PET-OMat-S (machine-learned potential) predicts that TaNi₂Al [#123] has a lowest zone-center optical phonon frequency (negative if imaginary) of 133.6 cm⁻¹. MACE-MPA-0 (machine-learned potential) predicts that MgBiO₃ [#148] ((101̄0) in-plane biaxial strain of -2%) has a lowest zone-center optical phonon frequency (negative if imaginary) of 89.42 cm⁻¹. r2SCAN gives SnGe5 [P3m1] (at 4.5 GPa) a lowest zone-center optical phonon frequency (negative if imaginary) of 45.29 cm⁻¹. r2SCAN predicts that Rb₂NaAsBr₂Cl₄ [#139] (at the lattice parameters of Cs₂NaAsBr₂Cl₄) has a lowest zone-center optical phonon frequency (negative if imaginary) of -41.82 cm⁻¹, an average electronic part of the relative permittivity of 3.144, a static refractive index n(0) averaged over directions of 1.773 and a birefringence Δn (ne − no) of 0.083. r2SCAN predicts that ZnRhF₆ [#148] (under biaxial strain of +2.4% in the (0001) plane, other dimensions fixed) has a lowest zone-center optical phonon frequency (negative if imaginary) of 120.1 cm⁻¹. r2SCAN gives In₇N₃As₃Sb [#44] (-2.4% uniaxial deformation along [001], cell otherwise fixed) a lowest zone-center optical phonon frequency (negative if imaginary) of 25.83 cm⁻¹. PBEsol predicts that Ti₄Cr [#87] ((001) in-plane biaxial strain of -1.5%) has a lowest zone-center optical phonon frequency (negative if imaginary) of 50.66 cm⁻¹. PBEsol predicts that Hg3ZnSTe3 [R3m] (-1.2% biaxial strain in the (11-20) plane) has a lowest zone-center optical phonon frequency (negative if imaginary) of 13.09 cm⁻¹.